Task: estimate the DFT (r2SCAN) result for Ga3Ag6Sr2 [R-3c].
Answer: Ag–Ga nearest-neighbor distance 2.65 Å and Sr–Ag nearest-neighbor distance 3.29 Å

Task: estimate the DFT (r2SCAN) result for U3CaCs4O12 [Im-3m].
Answer: U–O nearest-neighbor distance 1.95 Å, Ca–O nearest-neighbor distance 2.46 Å and Cs–O nearest-neighbor distance 3.12 Å

Q: What does r2SCAN+rVV10 give for C12H14Cl4N2O2U [P-1]?
A: The N–H nearest-neighbor distance is 1.02 Å, the H–C nearest-neighbor distance is 1.08 Å, the closest C–C contact distance is 1.37 Å, the U–O nearest-neighbor distance is 1.78 Å, the H–Cl nearest-neighbor distance is 2.32 Å and the U–Cl nearest-neighbor distance is 2.65 Å.

Q: What does DFT (r2SCAN) give for Ni2BaSi2 [P4/nmm]?
A: The Ni–Si nearest-neighbor distance is 2.27 Å and the Ba–Ni nearest-neighbor distance is 3.42 Å.

Q: What does r2SCAN+U+rVV10 give for SnVBr4 [P2/m]?
A: The V–Br nearest-neighbor distance is 2.68 Å and the Sn–Br nearest-neighbor distance is 2.96 Å.

Task: estimate the DFT (r2SCAN) result for Pt4MgSc5 [P4/mmm].
Answer: Sc–Pt nearest-neighbor distance 2.81 Å and Sc–Mg nearest-neighbor distance 3.07 Å

Q: What does r2SCAN+U give for In2ScFeO6 [R3]?
A: The Fe–O nearest-neighbor distance is 1.99 Å, the Sc–O nearest-neighbor distance is 2.05 Å and the In–O nearest-neighbor distance is 2.12 Å.

Task: estimate the DFT (r2SCAN) result for Mg3Cr2Al18 [Fd-3m].
Answer: Cr–Al nearest-neighbor distance 2.55 Å, closest Al–Al contact distance 2.70 Å, Mg–Al nearest-neighbor distance 3.09 Å and closest Mg–Mg contact distance 3.12 Å